DFT results

Within r2SCAN+U, Ca3YV4O12 in Pm is found to have a nearest neighbours (V–O) of 1.85 Å, a nearest neighbours (Y–O) of 2.25 Å and a nearest neighbours (Ca–O) of 2.30 Å.
Within r2SCAN+rVV10, HgVSeS in R3m is found to have a nearest neighbours (V–S) of 2.35 Å, a nearest neighbours (V–Se) of 2.49 Å and a nearest neighbours (Hg–Hg) of 3.24 Å.